Computed values

* PtCo$_3$Al$_4$ (Im-3m, #229): rVV10 E$_{form}$ -0.63 eV/atom
* Pt$_3$SSe$_2$Te$_3$ (Cm, #8), neutral Se vacancy (site 2 of 2), 27 atoms/cell: optB86b-vdW density of electronic states g(E) within roughly 0.4 eV on either side of the Fermi level 0.368 states/eV per atom